Calculated properties

Compound & Space group & System & Theory & Remark & Result \\
\hline
nickel monosilicide & Pnma & exchange of a host Si atom with a neighboring Si vacancy, 3.16 Å hop along (-0.5, 0, 0.33) in fractional coordinates & RPBE + a wind-force scattering model & the same calculation in r2SCAN missed its lab check; its sign is often wrong in transition metals & wind effective valence times resistivity, K, with the current parallel to the atomic jump (negative sign for a wind force along the electron flow) -41 μΩ·cm \\
Ru$_{2}$Al$_{3}$ & I4/mmm & exchange of a host Al atom with a neighboring Al vacancy, migration path within the Al 4e sublattice, length 2.7 Å, fractional vector [-0.5, -0.5, -0.11] & LAK + a wind-force scattering model & the same calculation in r2SCAN missed its lab check; its sign is often wrong in transition metals & wind effective valence times resistivity, K, with the current parallel to the atomic jump (negative sign for a wind force along the electron flow) -143 μΩ·cm \\
iridium monosilicide & Pnma & exchange of a host Si atom with a neighboring Si vacancy, 3.61 Å hop along (0.14, -0.5, -0.5) in fractional coordinates & RPBE + a wind-force scattering model & the same calculation in r2SCAN missed its lab check; the crystal distorts easily, so it may depend on the cell; may depend on the cell's size; its sign is often wrong in transition metals & wind effective valence times resistivity, K, with the current parallel to the atomic jump (negative sign for a wind force along the electron flow) 241 μΩ·cm \\
Ru & P63/mmc & jump of one solute V atom into a neighboring Ru vacancy, 2.64 Å jump with fractional vector 0.33, 0.67, 0.5 & PBEsol + a wind-force scattering model & the same calculation in r2SCAN missed its lab check; its sign is often wrong in transition metals & wind effective valence times resistivity, K, with the current parallel to the atomic jump (negative sign for a wind force along the electron flow) 112 μΩ·cm \\
HfAl & Cmcm & jump of one host Hf atom into a neighboring Hf vacancy, 3.28 Å jump with fractional vector 0.5, 0.17, 0.5 & r2SCAN + a wind-force scattering model & this method missed its lab check; its sign is often wrong in transition metals & wind effective valence times resistivity, K, with the current parallel to the atomic jump (negative sign for a wind force along the electron flow) 59 μΩ·cm; electron-wind coefficient K = Z*$_{wind}$ ρ for current along a (negative for a push along the electron flow) 153 μΩ·cm; electron-wind coefficient K = Z*$_{wind}$ ρ for current along b (negative for a push along the electron flow) -119 μΩ·cm; electromigration wind coefficient K, ρ × Z*$_{wind}$, with j ∥ c (negative = force in the direction of electron flow) 143 μΩ·cm \\
pentamolybdenum trisilicide & I4/mcm & exchange of a host Mo atom with a neighboring Mo vacancy, migration between symmetry-equivalent Mo sites at Wyckoff position 16k, jump length 2.72 Å, vector (0.2, -0.2, 0) in lattice coordinates & r2SCAN + a wind-force scattering model & this method missed its lab check; the calculated sign isn't robust; its sign is often wrong in transition metals & wind effective valence times resistivity, K, with the current parallel to the atomic jump (negative sign for a wind force along the electron flow) 45 μΩ·cm \\
Mo$_{3}$Al & Pm$\bar{3}$n & exchange of a host Al atom with a neighboring Al vacancy, 4.28 Å hop along (0.5, 0.5, 0.5) in fractional coordinates & r2SCAN + a wind-force scattering model & this method missed its lab check; the scattering model may not suit this case; its sign is often wrong in transition metals & wind effective valence times resistivity, K, with the current parallel to the atomic jump (negative sign for a wind force along the electron flow) 143 μΩ·cm \\
hafnium monosilicide & Pnma & exchange of a host Hf atom with a neighboring Hf vacancy, 3.38 Å hop along (0.15, 0.5, 0.5) in fractional coordinates & RPBE + a wind-force scattering model & the same calculation in r2SCAN missed its lab check; its sign is often wrong in transition metals & wind effective valence times resistivity, K, with the current parallel to the atomic jump (negative sign for a wind force along the electron flow) -113 μΩ·cm \\